Calculated properties

formula & system & functional & mean distance from B to 3 C neighbours (for the defect's B) [Å] \\
\hline
zinc-blende SiC & complex formed by Al substituting for Si and B substituting for Si, 3C polytype, charge 0, Cs symmetry & HSE06 at r²SCAN's lattice & 1.642 \\